Computed values

InB3N3P (Pmm2) by HSE06@PBE → theoretical band gap Eg 1.49 eV